Calculations on a sheet of InSbTe3 with PBE yield a nearest-neighbor distance averaged over all atoms of 2.978 Å, a vertical height h between the lowest and highest atoms of 7.250 Å, a length of lattice vector a of 4.318 Å, a cell length b of 7.339 Å and an average of the 6 shortest interatomic distances from the In site of 3.035 Å.